{"formula": "potassium sodium rhodium hydride (K₂NaRhH₆)", "sg": "#164", "xc": "rev-vdW-DF2", "mean electron mass [m_e]": 0.77}
{"formula": "C4 Si3 Ti1", "sg": "#160", "xc": "DFT-PBEsol", "mean electron mass [m_e]": 0.88}